compound & space group & system & method & density of states within about 0.4 eV of the Fermi energy [states/eV per atom] & spin polarization around the Fermi energy [%] & total spin magnetic moment of the cell [μ_B] & max. atomic spin moment ms [μ_B] \\
\hline
IrFe3Sc2 & R-3m, rhombohedral & neutral point defect Ir_Fe, calculated in a cell of 24 atoms & HSE06 & 0.318 & -6.08 & 27.38 & 3.127 \\